Simulation summary

Formula  System  Method  Remark  Result
shorted SrIrO$_{3}$(001)/PbTiO$_{3}$(001)/SrIrO$_{3}$(001) MFM stack (tetragonal P4mm ferroelectric, IrO$_{2}$ electrode termination)  17 cation planes thick, ending in PbO, cubic perovskite SrIrO3 strained to fit the film, abrupt single-domain model, planes counted from the interface that the polarization points away from  r2SCAN+rVV10  not checked against measurements  polar cation–anion offset (out of plane, cation plane no. 7) 0.36 Å; polar cation–anion offset (out of plane, cation plane no. 8) 0.28 Å; polar cation–anion offset (out of plane, cation plane no. 9) 0.36 Å; polar cation–anion offset (out of plane, cation plane no. 10) 0.28 Å; polar cation–anion offset (out of plane, cation plane no. 11) 0.36 Å; polar cation–anion offset (out of plane, cation plane no. 12) 0.28 Å
wurtzite Al$_{0.67}$Sc$_{0.33}$N(0001) thin-film capacitor with its top and bottom Al(001) electrodes shorted together  thickness 8 cation layers, zigzag-chain ordering of the minority cation, fcc-Al strained to the film's in-plane lattice, single domain, abrupt interfaces, P pointing from the first layer to the last  r2SCAN+rVV10  not checked against measurements; an electrode reconstructed  polar cation–anion offset (out of plane, cation plane no. 7) 0.51 Å; polar cation–anion offset (out of plane, cation plane no. 8) 0.56 Å